When gaseous GaMe3(PMe3) (name: trimethyl(trimethylphosphine)gallium) is calculated with binary-encounter-Bethe (BEB) theory on Hartree-Fock orbitals with an ωB97M-V threshold (remark: not checked against measurements), the electron-impact ionization rate coefficient (Maxwellian electrons, kT = 2 eV) is 8.2e-16 m³/s, the electron-impact ionization rate coefficient (Maxwellian electrons, kT = 3 eV) is 5.7e-15 m³/s, the electron-impact ionization rate coefficient (Maxwellian electrons, kT = 5 eV) is 3.4e-14 m³/s and the electron-impact ionization rate coefficient (Maxwellian electrons, kT = 10 eV) is 1.7e-13 m³/s.
We ran binary-encounter-Bethe (BEB) theory on Hartree-Fock orbitals with an ωB97M-V threshold on gaseous Ni(CO)2(PMe3) (name: dicarbonyl(trimethylphosphine)nickel) (remark: not checked against measurements; its ionization threshold is unsure; Hartree-Fock's electronic state may differ from DFT's) and found that its electron-impact ionization rate coefficient (Maxwellian electrons, kT = 2 eV) is 4.9e-16 m³/s, its electron-impact ionization rate coefficient (Maxwellian electrons, kT = 3 eV) is 3.2e-15 m³/s, its electron-impact ionization rate coefficient (Maxwellian electrons, kT = 5 eV) is 2e-14 m³/s and its electron-impact ionization rate coefficient (Maxwellian electrons, kT = 10 eV) is 1.1e-13 m³/s.
When gaseous CBr2 (name: dibromomethylene) is calculated with binary-encounter-Bethe (BEB) theory on Hartree-Fock orbitals with an ωB97M-V threshold (remark: not checked against measurements), the electron-impact ionization rate coefficient (Maxwellian electrons, kT = 2 eV) is 2.9e-16 m³/s, the electron-impact ionization rate coefficient (Maxwellian electrons, kT = 3 eV) is 2.4e-15 m³/s, the electron-impact ionization rate coefficient (Maxwellian electrons, kT = 5 eV) is 1.5e-14 m³/s and the electron-impact ionization rate coefficient (Maxwellian electrons, kT = 10 eV) is 7.3e-14 m³/s.
We ran binary-encounter-Bethe (BEB) theory on Hartree-Fock orbitals with an ωB97M-V threshold on gaseous SnMe(SiH3) (name: methyl(silyl)tin) (remark: not checked against measurements) and found that its electron-impact ionization rate coefficient (Maxwellian electrons, kT = 2 eV) is 9.7e-16 m³/s, its electron-impact ionization rate coefficient (Maxwellian electrons, kT = 3 eV) is 5.5e-15 m³/s, its electron-impact ionization rate coefficient (Maxwellian electrons, kT = 5 eV) is 2.7e-14 m³/s and its electron-impact ionization rate coefficient (Maxwellian electrons, kT = 10 eV) is 1.1e-13 m³/s.
When gaseous Hf(SiH3)Cl3 (name: trichloro(silyl)hafnium) is calculated with binary-encounter-Bethe (BEB) theory on Hartree-Fock orbitals with an ωB97M-V threshold (remark: not checked against measurements; Hartree-Fock's electronic state may differ from DFT's), the electron-impact ionization rate coefficient (Maxwellian electrons, kT = 2 eV) is 3.2e-16 m³/s, the electron-impact ionization rate coefficient (Maxwellian electrons, kT = 3 eV) is 3e-15 m³/s, the electron-impact ionization rate coefficient (Maxwellian electrons, kT = 5 eV) is 2.2e-14 m³/s and the electron-impact ionization rate coefficient (Maxwellian electrons, kT = 10 eV) is 1.2e-13 m³/s.
When gaseous Hf(NMe2)(OMe) (name: (dimethylamido)(methoxo)hafnium) is calculated with binary-encounter-Bethe (BEB) theory on Hartree-Fock orbitals with an ωB97M-V threshold (remark: not checked against measurements; Hartree-Fock's electronic state may differ from DFT's), the electron-impact ionization rate coefficient (Maxwellian electrons, kT = 2 eV) is 2.4e-15 m³/s, the electron-impact ionization rate coefficient (Maxwellian electrons, kT = 3 eV) is 1e-14 m³/s, the electron-impact ionization rate coefficient (Maxwellian electrons, kT = 5 eV) is 3.9e-14 m³/s and the electron-impact ionization rate coefficient (Maxwellian electrons, kT = 10 eV) is 1.5e-13 m³/s.
When gaseous TaI3 (name: tantalum triiodide) is calculated with binary-encounter-Bethe (BEB) theory on Hartree-Fock orbitals with an ωB97M-V threshold (remark: not checked against measurements; Hartree-Fock's electronic state may differ from DFT's; a ground state's spin is unsure), the electron-impact ionization rate coefficient (Maxwellian electrons, kT = 2 eV) is 1.1e-15 m³/s, the electron-impact ionization rate coefficient (Maxwellian electrons, kT = 3 eV) is 7.5e-15 m³/s, the electron-impact ionization rate coefficient (Maxwellian electrons, kT = 5 eV) is 4.1e-14 m³/s and the electron-impact ionization rate coefficient (Maxwellian electrons, kT = 10 eV) is 1.8e-13 m³/s.
We ran binary-encounter-Bethe (BEB) theory on Hartree-Fock orbitals with an ωB97M-V threshold on gaseous AcOMe (name: methyl acetate) (remark: not checked against measurements) and found that its electron-impact ionization rate coefficient (Maxwellian electrons, kT = 2 eV) is 9.3e-17 m³/s, its electron-impact ionization rate coefficient (Maxwellian electrons, kT = 3 eV) is 9.6e-16 m³/s, its electron-impact ionization rate coefficient (Maxwellian electrons, kT = 5 eV) is 8e-15 m³/s and its electron-impact ionization rate coefficient (Maxwellian electrons, kT = 10 eV) is 5.2e-14 m³/s.
When gaseous TaHF (name: fluorohydridotantalum) is calculated with binary-encounter-Bethe (BEB) theory on Hartree-Fock orbitals with an ωB97M-V threshold (remark: not checked against measurements; Hartree-Fock's electronic state may differ from DFT's; a ground state's spin is unsure), the electron-impact ionization rate coefficient (Maxwellian electrons, kT = 2 eV) is 5.1e-16 m³/s, the electron-impact ionization rate coefficient (Maxwellian electrons, kT = 3 eV) is 2.9e-15 m³/s, the electron-impact ionization rate coefficient (Maxwellian electrons, kT = 5 eV) is 1.4e-14 m³/s and the electron-impact ionization rate coefficient (Maxwellian electrons, kT = 10 eV) is 5.8e-14 m³/s.
We ran binary-encounter-Bethe (BEB) theory on Hartree-Fock orbitals with an ωB97M-V threshold on gaseous Ag(PH3) (name: (phosphine)silver) (remark: not checked against measurements; Hartree-Fock's electronic state may differ from DFT's) and found that its electron-impact ionization rate coefficient (Maxwellian electrons, kT = 2 eV) is 2.4e-15 m³/s, its electron-impact ionization rate coefficient (Maxwellian electrons, kT = 3 eV) is 8.4e-15 m³/s, its electron-impact ionization rate coefficient (Maxwellian electrons, kT = 5 eV) is 2.9e-14 m³/s and its electron-impact ionization rate coefficient (Maxwellian electrons, kT = 10 eV) is 9.6e-14 m³/s.
When gaseous MoCp2Cl (name: chlorobis(cyclopentadienyl)molybdenum) is calculated with binary-encounter-Bethe (BEB) theory on Hartree-Fock orbitals with an ωB97M-V threshold (remark: not checked against measurements; its ionization threshold is unsure; Hartree-Fock's electronic state may differ from DFT's), the electron-impact ionization rate coefficient (Maxwellian electrons, kT = 2 eV) is 1.6e-15 m³/s, the electron-impact ionization rate coefficient (Maxwellian electrons, kT = 3 eV) is 9.3e-15 m³/s, the electron-impact ionization rate coefficient (Maxwellian electrons, kT = 5 eV) is 4.9e-14 m³/s and the electron-impact ionization rate coefficient (Maxwellian electrons, kT = 10 eV) is 2.2e-13 m³/s.
We ran binary-encounter-Bethe (BEB) theory on Hartree-Fock orbitals with an ωB97M-V threshold on gaseous SnCl2(NHMe2) (name: dichloro(dimethylamine)tin) (remark: not checked against measurements) and found that its electron-impact ionization rate coefficient (Maxwellian electrons, kT = 2 eV) is 5.6e-16 m³/s, its electron-impact ionization rate coefficient (Maxwellian electrons, kT = 3 eV) is 4.2e-15 m³/s, its electron-impact ionization rate coefficient (Maxwellian electrons, kT = 5 eV) is 2.6e-14 m³/s and its electron-impact ionization rate coefficient (Maxwellian electrons, kT = 10 eV) is 1.3e-13 m³/s.
We ran binary-encounter-Bethe (BEB) theory on Hartree-Fock orbitals with an ωB97M-V threshold on gaseous LaBr2(NH2) (name: amidodibromolanthanum) (remark: not checked against measurements; Hartree-Fock's electronic state may differ from DFT's) and found that its electron-impact ionization rate coefficient (Maxwellian electrons, kT = 2 eV) is 6e-16 m³/s, its electron-impact ionization rate coefficient (Maxwellian electrons, kT = 3 eV) is 4.7e-15 m³/s, its electron-impact ionization rate coefficient (Maxwellian electrons, kT = 5 eV) is 2.8e-14 m³/s and its electron-impact ionization rate coefficient (Maxwellian electrons, kT = 10 eV) is 1.3e-13 m³/s.
We ran binary-encounter-Bethe (BEB) theory on Hartree-Fock orbitals with an ωB97M-V threshold on gaseous Hf(OEt)4 (name: tetraethoxohafnium) (remark: not checked against measurements; Hartree-Fock's electronic state may differ from DFT's) and found that its electron-impact ionization rate coefficient (Maxwellian electrons, kT = 2 eV) is 4.9e-16 m³/s, its electron-impact ionization rate coefficient (Maxwellian electrons, kT = 3 eV) is 4.4e-15 m³/s, its electron-impact ionization rate coefficient (Maxwellian electrons, kT = 5 eV) is 3.2e-14 m³/s and its electron-impact ionization rate coefficient (Maxwellian electrons, kT = 10 eV) is 1.9e-13 m³/s.
When gaseous ZrCl3(Me-amd) (name: trichloro(N,N'-dimethylacetamidinato)zirconium) is calculated with binary-encounter-Bethe (BEB) theory on Hartree-Fock orbitals with an ωB97M-V threshold (remark: not checked against measurements; Hartree-Fock's electronic state may differ from DFT's), the electron-impact ionization rate coefficient (Maxwellian electrons, kT = 2 eV) is 5e-16 m³/s, the electron-impact ionization rate coefficient (Maxwellian electrons, kT = 3 eV) is 4.4e-15 m³/s, the electron-impact ionization rate coefficient (Maxwellian electrons, kT = 5 eV) is 3.1e-14 m³/s and the electron-impact ionization rate coefficient (Maxwellian electrons, kT = 10 eV) is 1.7e-13 m³/s.
We ran binary-encounter-Bethe (BEB) theory on Hartree-Fock orbitals with an ωB97M-V threshold on gaseous Ge2 (name: digermanium) (remark: not checked against measurements) and found that its electron-impact ionization rate coefficient (Maxwellian electrons, kT = 2 eV) is 1.7e-15 m³/s, its electron-impact ionization rate coefficient (Maxwellian electrons, kT = 3 eV) is 8.4e-15 m³/s, its electron-impact ionization rate coefficient (Maxwellian electrons, kT = 5 eV) is 3.3e-14 m³/s and its electron-impact ionization rate coefficient (Maxwellian electrons, kT = 10 eV) is 1.1e-13 m³/s.
When gaseous Mo(MeCp)(CO)2(NO) (name: dicarbonyl(methylcyclopentadienyl)(nitrosyl)molybdenum) is calculated with binary-encounter-Bethe (BEB) theory on Hartree-Fock orbitals with an ωB97M-V threshold (remark: not checked against measurements; its ionization threshold is unsure; Hartree-Fock's electronic state may differ from DFT's), the electron-impact ionization rate coefficient (Maxwellian electrons, kT = 2 eV) is 1.3e-15 m³/s, the electron-impact ionization rate coefficient (Maxwellian electrons, kT = 3 eV) is 7.4e-15 m³/s, the electron-impact ionization rate coefficient (Maxwellian electrons, kT = 5 eV) is 3.8e-14 m³/s and the electron-impact ionization rate coefficient (Maxwellian electrons, kT = 10 eV) is 1.8e-13 m³/s.
When gaseous AlF2Cl (name: chlorodifluoroaluminium) is calculated with binary-encounter-Bethe (BEB) theory on Hartree-Fock orbitals with an ωB97M-V threshold (remark: not checked against measurements), the electron-impact ionization rate coefficient (Maxwellian electrons, kT = 2 eV) is 4.3e-17 m³/s, the electron-impact ionization rate coefficient (Maxwellian electrons, kT = 3 eV) is 5.6e-16 m³/s, the electron-impact ionization rate coefficient (Maxwellian electrons, kT = 5 eV) is 5.2e-15 m³/s and the electron-impact ionization rate coefficient (Maxwellian electrons, kT = 10 eV) is 3.6e-14 m³/s.
We ran binary-encounter-Bethe (BEB) theory on Hartree-Fock orbitals with an ωB97M-V threshold on gaseous TiO (name: titanium monoxide) (remark: not checked against measurements; Hartree-Fock's electronic state may differ from DFT's) and found that its electron-impact ionization rate coefficient (Maxwellian electrons, kT = 2 eV) is 9.4e-16 m³/s, its electron-impact ionization rate coefficient (Maxwellian electrons, kT = 3 eV) is 4.1e-15 m³/s, its electron-impact ionization rate coefficient (Maxwellian electrons, kT = 5 eV) is 1.6e-14 m³/s and its electron-impact ionization rate coefficient (Maxwellian electrons, kT = 10 eV) is 5.7e-14 m³/s.
We ran binary-encounter-Bethe (BEB) theory on Hartree-Fock orbitals with an ωB97M-V threshold on gaseous Mo(CF3)F5 (name: pentafluoro(trifluoromethyl)molybdenum) (remark: not checked against measurements; Hartree-Fock's electronic state may differ from DFT's) and found that its electron-impact ionization rate coefficient (Maxwellian electrons, kT = 2 eV) is 2.2e-17 m³/s, its electron-impact ionization rate coefficient (Maxwellian electrons, kT = 3 eV) is 3.1e-16 m³/s, its electron-impact ionization rate coefficient (Maxwellian electrons, kT = 5 eV) is 3.8e-15 m³/s and its electron-impact ionization rate coefficient (Maxwellian electrons, kT = 10 eV) is 3.7e-14 m³/s.
We ran binary-encounter-Bethe (BEB) theory on Hartree-Fock orbitals with an ωB97M-V threshold on gaseous Ti(vinyl)4 (name: tetravinyltitanium) (remark: not checked against measurements; Hartree-Fock's electronic state may differ from DFT's) and found that its electron-impact ionization rate coefficient (Maxwellian electrons, kT = 2 eV) is 7.1e-16 m³/s, its electron-impact ionization rate coefficient (Maxwellian electrons, kT = 3 eV) is 5.5e-15 m³/s, its electron-impact ionization rate coefficient (Maxwellian electrons, kT = 5 eV) is 3.4e-14 m³/s and its electron-impact ionization rate coefficient (Maxwellian electrons, kT = 10 eV) is 1.7e-13 m³/s.
We ran binary-encounter-Bethe (BEB) theory on Hartree-Fock orbitals with an ωB97M-V threshold on gaseous SiF2(OiPr) (name: difluoro(isopropoxo)silicon) (remark: not checked against measurements) and found that its electron-impact ionization rate coefficient (Maxwellian electrons, kT = 2 eV) is 1.6e-16 m³/s, its electron-impact ionization rate coefficient (Maxwellian electrons, kT = 3 eV) is 1.4e-15 m³/s, its electron-impact ionization rate coefficient (Maxwellian electrons, kT = 5 eV) is 1.1e-14 m³/s and its electron-impact ionization rate coefficient (Maxwellian electrons, kT = 10 eV) is 6.9e-14 m³/s.
When gaseous MoO2S (name: dioxosulfidomolybdenum) is calculated with binary-encounter-Bethe (BEB) theory on Hartree-Fock orbitals with an ωB97M-V threshold (remark: not checked against measurements; Hartree-Fock's electronic state may differ from DFT's), the electron-impact ionization rate coefficient (Maxwellian electrons, kT = 2 eV) is 2.6e-16 m³/s, the electron-impact ionization rate coefficient (Maxwellian electrons, kT = 3 eV) is 2.1e-15 m³/s, the electron-impact ionization rate coefficient (Maxwellian electrons, kT = 5 eV) is 1.4e-14 m³/s and the electron-impact ionization rate coefficient (Maxwellian electrons, kT = 10 eV) is 6.9e-14 m³/s.
We ran binary-encounter-Bethe (BEB) theory on Hartree-Fock orbitals with an ωB97M-V threshold on gaseous SnH(NMe2)2 (name: bis(dimethylamido)hydridotin) (remark: not checked against measurements; its ionization threshold is unsure) and found that its electron-impact ionization rate coefficient (Maxwellian electrons, kT = 2 eV) is 9.5e-16 m³/s, its electron-impact ionization rate coefficient (Maxwellian electrons, kT = 3 eV) is 5.6e-15 m³/s, its electron-impact ionization rate coefficient (Maxwellian electrons, kT = 5 eV) is 3e-14 m³/s and its electron-impact ionization rate coefficient (Maxwellian electrons, kT = 10 eV) is 1.4e-13 m³/s.
When gaseous Ga(CF3) (name: (trifluoromethyl)gallium) is calculated with binary-encounter-Bethe (BEB) theory on Hartree-Fock orbitals with an ωB97M-V threshold (remark: not checked against measurements), the electron-impact ionization rate coefficient (Maxwellian electrons, kT = 2 eV) is 2e-16 m³/s, the electron-impact ionization rate coefficient (Maxwellian electrons, kT = 3 eV) is 1.3e-15 m³/s, the electron-impact ionization rate coefficient (Maxwellian electrons, kT = 5 eV) is 7.6e-15 m³/s and the electron-impact ionization rate coefficient (Maxwellian electrons, kT = 10 eV) is 4e-14 m³/s.
When gaseous Si(CH2Ph)F3 (name: (benzyl)trifluorosilane) is calculated with binary-encounter-Bethe (BEB) theory on Hartree-Fock orbitals with an ωB97M-V threshold (remark: not checked against measurements), the electron-impact ionization rate coefficient (Maxwellian electrons, kT = 2 eV) is 4.6e-16 m³/s, the electron-impact ionization rate coefficient (Maxwellian electrons, kT = 3 eV) is 3.3e-15 m³/s, the electron-impact ionization rate coefficient (Maxwellian electrons, kT = 5 eV) is 2.1e-14 m³/s and the electron-impact ionization rate coefficient (Maxwellian electrons, kT = 10 eV) is 1.1e-13 m³/s.
When gaseous Co(CO)(NO)(PF3) (name: carbonyl(nitrosyl)(trifluorophosphine)cobalt) is calculated with binary-encounter-Bethe (BEB) theory on Hartree-Fock orbitals with an ωB97M-V threshold (remark: not checked against measurements; its ionization threshold is unsure; Hartree-Fock's electronic state may differ from DFT's; spin-contaminated), the electron-impact ionization rate coefficient (Maxwellian electrons, kT = 2 eV) is 2.3e-16 m³/s, the electron-impact ionization rate coefficient (Maxwellian electrons, kT = 3 eV) is 1.5e-15 m³/s, the electron-impact ionization rate coefficient (Maxwellian electrons, kT = 5 eV) is 9.6e-15 m³/s and the electron-impact ionization rate coefficient (Maxwellian electrons, kT = 10 eV) is 5.8e-14 m³/s.
We ran binary-encounter-Bethe (BEB) theory on Hartree-Fock orbitals with an ωB97M-V threshold on gaseous SiH2(NSi2H6) (name: (disilylamido)dihydridosilicon) (remark: not checked against measurements) and found that its electron-impact ionization rate coefficient (Maxwellian electrons, kT = 2 eV) is 5.2e-16 m³/s, its electron-impact ionization rate coefficient (Maxwellian electrons, kT = 3 eV) is 3.4e-15 m³/s, its electron-impact ionization rate coefficient (Maxwellian electrons, kT = 5 eV) is 2.1e-14 m³/s and its electron-impact ionization rate coefficient (Maxwellian electrons, kT = 10 eV) is 1e-13 m³/s.
When gaseous GeMe3(NMe2) (name: (dimethylamino)trimethylgermane) is calculated with binary-encounter-Bethe (BEB) theory on Hartree-Fock orbitals with an ωB97M-V threshold (remark: not checked against measurements), the electron-impact ionization rate coefficient (Maxwellian electrons, kT = 2 eV) is 6.1e-16 m³/s, the electron-impact ionization rate coefficient (Maxwellian electrons, kT = 3 eV) is 4.2e-15 m³/s, the electron-impact ionization rate coefficient (Maxwellian electrons, kT = 5 eV) is 2.6e-14 m³/s and the electron-impact ionization rate coefficient (Maxwellian electrons, kT = 10 eV) is 1.4e-13 m³/s.
We ran binary-encounter-Bethe (BEB) theory on Hartree-Fock orbitals with an ωB97M-V threshold on gaseous MoCl(NCMe)2 (name: bis(acetonitrile)chloromolybdenum) (remark: not checked against measurements; Hartree-Fock's electronic state may differ from DFT's) and found that its electron-impact ionization rate coefficient (Maxwellian electrons, kT = 2 eV) is 1.7e-15 m³/s, its electron-impact ionization rate coefficient (Maxwellian electrons, kT = 3 eV) is 8.7e-15 m³/s, its electron-impact ionization rate coefficient (Maxwellian electrons, kT = 5 eV) is 4.1e-14 m³/s and its electron-impact ionization rate coefficient (Maxwellian electrons, kT = 10 eV) is 1.7e-13 m³/s.
When gaseous Te2 (name: ditellurium) is calculated with binary-encounter-Bethe (BEB) theory on Hartree-Fock orbitals with an ωB97M-V threshold (remark: not checked against measurements; its ionization threshold is unsure), the electron-impact ionization rate coefficient (Maxwellian electrons, kT = 2 eV) is 1.5e-15 m³/s, the electron-impact ionization rate coefficient (Maxwellian electrons, kT = 3 eV) is 8e-15 m³/s, the electron-impact ionization rate coefficient (Maxwellian electrons, kT = 5 eV) is 3.5e-14 m³/s and the electron-impact ionization rate coefficient (Maxwellian electrons, kT = 10 eV) is 1.3e-13 m³/s.
When gaseous RuF(CO)2 (name: dicarbonylfluororuthenium) is calculated with binary-encounter-Bethe (BEB) theory on Hartree-Fock orbitals with an ωB97M-V threshold (remark: not checked against measurements; Hartree-Fock's electronic state may differ from DFT's), the electron-impact ionization rate coefficient (Maxwellian electrons, kT = 2 eV) is 1.2e-16 m³/s, the electron-impact ionization rate coefficient (Maxwellian electrons, kT = 3 eV) is 1.1e-15 m³/s, the electron-impact ionization rate coefficient (Maxwellian electrons, kT = 5 eV) is 8.8e-15 m³/s and the electron-impact ionization rate coefficient (Maxwellian electrons, kT = 10 eV) is 5.4e-14 m³/s.